crystal, symmetry, system, method, remark, computed band-gap energy [eV], measured
zinc-blende BP, F-43m, -3.6% biaxial strain in the (111) plane, GW (G0W0@PBE), -, 1.59, "unstrained BP (zinc blende, F-43m): band gap 2.0 eV"
PbCd3Se3Te, Pmm2, "+3% biaxial strain in the (010) plane, other dimensions held", hybrid DFT (HSE06), -, 1.74, -
Hg2SeTe, Pmn21, -, DFT-PBEsol, -, 0.00, -
Nb5Al, Cmmm, -, WC, -, 0.00, -
rhombohedral InGaO3, "R32, rhombohedral", -, DFT-PBEsol, -, 1.62, "InGaO3 (β-Ga2O3 type, C2/m): band gap 3.3 eV (approximate)"
orthorhombic ZrNbWPd, "Immm, orthorhombic", "+2% uniaxial deformation along [010], cell otherwise fixed", r2SCAN+D3(BJ)-ATM, -, 0.00, -
RbKPdBr4, Pmmm, at 1.5 GPa, TASK, -, 1.73, -
tetragonal PbSiP2, "I-42d, tetragonal", in the CdSiP2 lattice, hybrid DFT (HSE06), -, 0.00, -
Al3Ga2PAs4, Imm2, -, DD-PBE0, -, 1.97, -
Ga4CO4, I-4, -, HISS, -, 4.36, -
NaBaAgSnS4, I-4, at 3 GPa, DFT (r2SCAN), -, 1.68, -
FrLiS, Cmcm, -, DFT (r2SCAN), -, 2.36, -
orthorhombic NbGa, "Cmcm, orthorhombic", -, vdW-DF3-opt2, -, 0.00, -
tetragonal Sr3Sc2O7, "I4/mmm, tetragonal", in the Ba3Sc2O7 lattice, hybrid DFT (HSE06), -, 0.00, -
SnC2N2O2, P-1, -, r2SCAN+rVV10, -, 3.44, -
triclinic ordered Sn0.75Ge0.25S2, "P1, triclinic", -, PBEsol+D3(BJ), doubtful: it relaxed to a cell whose proportions differ from the given one's by over 8%, 1.43, -
tetragonal Ti4RhPd, "P4/mmm, tetragonal", "(001) in-plane biaxial strain of -3%, no out-of-plane cell relaxation", DFT (LDA), -, 0.00, -
SiGeO4, Pnc2, -, N12-SX, -, 5.90, -
orthorhombic Nb5Si, "Cmmm, orthorhombic", -, hybrid DFT (HSE06), -, 0.00, -
monoclinic WTiN, "C2/m, monoclinic", -, BLYP, -, 0.00, -
orthorhombic Au3Ag, "Cmmm, orthorhombic", -, optB88-vdW, -, 0.00, -
rhombohedral MgCaS2, "R-3m, rhombohedral", -, hybrid DFT (HSE06), -, 3.80, -
cubic Ca2AuPd, "Fm-3m, cubic", -, TPSS, -, 0.00, -
rhombohedral PdHgF6, "R-3, rhombohedral", in the NiHgF6 lattice, hybrid DFT (HSE06), -, 3.78, -